DFT results

Calculations on the reaction MoCl5 → MoCl4* + Cl* at a full inhibitor layer of 1,3-dimethylimidazol-2-ylidene (bound by IMe → C5H7N2* + ½ H2; 3.4 per nm²) on clean tungsten (110) surface (lateral cell area: 1.48 nm²) with rev-vdW-DF2//r²SCAN+rVV10 (remark: not checked against measurements; an unconfirmed saddle; the inhibitors move aside, over an unknown barrier) yield a transition-state level, with the zero of energy at the separated reactants of -2.74 eV, an energy barrier with respect to the adsorbed state of -0.19 eV and a shift of the transition-state energy by the inhibitor, inhibited less uninhibited surface, each at its best site of 3.40 eV. Calculations on Nᵢ in diamond cubic silicon [#227] (charge 0, spin 1/2, about Cs symmetry, nucleus: Si with 1 N at 1.77 Å and 3 Si at 2.33 to 2.46 Å, 3.01 Å from the atom with the most spin) with DD-PBE0 on HSE06 geometries yield an integrated spin magnetization in the atom's Voronoi volume of 0.016 electrons. With r²SCAN, we obtain for Ga on Hf's site near the interface of amorphous HfO2 on amorphous InGaZn4O7 (3.8 Å into the amorphous HfO2 from interface 1, at a site bonded to 7 O) (remark: one site in one model; shallow levels aren't counted; includes a wider rearrangement of the stack; its depth differs with its charge) a stable charge state at the a-InGaZn₄O₇ VBM of 1 e and a stable charge state with the Fermi level at the conduction band minimum of a-InGaZn₄O₇ of -1 e. Calculations on the Mg_Zn-V_Zn complex in monoclinic IGZO [#10] (Ga and Zn ordered in rows, charge -1, spin 1/2, about C1 symmetry, nucleus: Mg with 5 O at 1.98 to 2.09 Å, part of the defect, 4.02 Å from the atom with the most spin) with DD-PBE0 on HSE06 geometries (remark: this charge is never the stable one) yield a ²⁵Mg NQCC of -4.41 MHz and an integrated spin magnetization in the atom's Voronoi volume of 0.000 electrons. With transition-state theory on HSE06-D3(BJ)//r²SCAN+rVV10, we obtain for bis(cyclopentadienyl)ruthenium adsorbed on amorphous Ta2O5 with 4.7 OH per nm² (1.27 nm² cell) (remark: not checked against measurements; one patch of a glass that a learned potential made; the slab has a lower form) an Arrhenius activation energy E_a,des for desorption of the intact molecule, T = 250 °C of 1.20 eV, a log10(k_des/s⁻¹) for molecular desorption at 150 °C of 2.4, a log10(k_des/s⁻¹) for molecular desorption at 250 °C of 5.2, a log10(k_des/s⁻¹) for molecular desorption at 350 °C of 7.0 and a log10(k_des/s⁻¹) for molecular desorption at 450 °C of 8.3. Calculations on gaseous Rh(iPr-amd)(CO) (name: carbonyl(N,N'-diisopropylacetamidinato)rhodium) with ωB97X-D3(BJ) yield a net atomic charge of rhodium in the Hirshfeld scheme of 0.20 e, a Hirshfeld charge on the N,N'-diisopropylacetamidinato ligand of -0.09 e and a net Hirshfeld charge on coordinated CO of -0.12 e. With r²SCAN+rVV10, we obtain for one Ne atom in organosilicate glass (SiCOH) with CH3/Si = 2/3 (Si₂₇C₁₈O₄₅H₅₄ model) (at the limiting aperture of a single model cell, centered 2.07 Å from the closest atom of the undeformed glass, with a nearest contact of 2.48 Å from diffusant Ne to network H) (remark: the glass is a bond-switching model) a distance covered in the barrier-crossing hop of 3.6 Å, a maximum displacement of any glass atom between the initial and final states of the hop of 0.4 Å, a barrier height of that single hop above the higher of its two minima, at coarser numerical settings of 0.02 eV and a ΔE‡ for that one hop from the deeper to the shallower site (coarser settings) of 0.06 eV. Calculations on the gas-phase reaction CrBr3 → CrBr2 + Br with a collision-limit estimate on ωB97M(2)//PBE0-D3(BJ) (remark: not checked against measurements) yield a log₁₀ of the upper-bound high-pressure-limit rate coefficient in s⁻¹ at 200 °C of -9.2, a log₁₀ of the upper-bound high-pressure-limit rate coefficient in s⁻¹ at 300 °C of -4.6 and a log₁₀ of the upper-bound high-pressure-limit rate coefficient in s⁻¹ at 400 °C of -1.4. Calculations on gaseous SeO(OH)2 (name: dihydroxooxoselenium) with r²SCAN-D4//ωB97X-D3(BJ) (remark: not checked against measurements) yield a VIE of 10.71 eV, an adiabatic ionization energy (AIE) of 10.40 eV, an adiabatic electron affinity (anion is a weakly bound complex of fragments) of 1.91 eV and a VDE of the anionic complex of weakly interacting fragments of 2.68 eV. With scalar-relativistic LDA, we obtain for a pair of neutral K and Re atoms in vacuum (ΔE = E_pair − ΣE_atom, lowest electronic state identified) (remark: not checked against measurements; lacks spin-orbit coupling, which matters here) a V(r = 2.8 Å) of -0.809 eV. With RPBE, we obtain for Sb incorporated on the Si sublattice where Si-terminated CoSi₂(111) meets N-terminated WC-type TaN(0001) in a coincidence lattice (0.86 nm² of interface per solute atom, surface cell ratio 7:12, relative rotation 10.9°, residual TaN strain -2.2% / -2.2%) (remark: not checked against measurements; an idealized interface, with no sites tried inside the TaN; a lower structure may exist; the clean interface may be only metastable) a segregation energy at the most stable site, relative to a substitutional site in bulk CoSi₂ (negative = favorable segregation) of -0.72 eV. With HSE06-D3(BJ)//r²SCAN+rVV10 with a ωB97M-V cluster correction, we obtain for the etch step (*Ge)GeF3 + HF(g) → *GeH + GeF4(g) (HF breaking the last Ge-Ge back bond; once the site has reacted with 2 HF) on Ge(111), with one H on each top Ge atom (1.25 nm² cell) (remark: r2SCAN+rVV10 missed its lab check on barriers; a barrierless path may exist; may include the relief of strain in an etched pit; other bonds change too) a reverse activation energy from an intermediate of 0.93 eV.